First-principles data

Formula; Space group; Theory; Remark; Energy of mixing ΔE_mix (reference states: GeSi2 and SnSi2, both in space group C2/m) [meV per atom]
GeSi8Sn3; No. 1; DFT-r2SCAN; doubtful: it includes the strain energy of another functional's geometry; 8.777
Ge3Si8Sn; No. 1; DFT-PBE; doubtful: it includes the strain energy of another functional's geometry; 9.007